Computed values

With rev-vdW-DF2, we obtain for an ordered monolayer of the phosphonic acid C11H23O3P (R-PO(OH)2 → RPO3H* + ½ H2, R = undec-10-enyl) on bare Ta(110) substrate (remark: not checked against measurements; a small difference, which magnifies errors) an incremental reaction energy per added molecule (3.72 → 4.35 nm⁻², negative if exothermic) of -3.4 eV and an incremental reaction energy per added molecule (4.35 → 5.21 nm⁻², negative if exothermic) of -2.6 eV.